Ta3W4 [I4/mmm], slab: large by RPBE (remark: −1.94 eV on another face) => energy of nitrogen adsorption with the revised Perdew–Burke–Ernzerhof (RPBE) functional -2.17 eV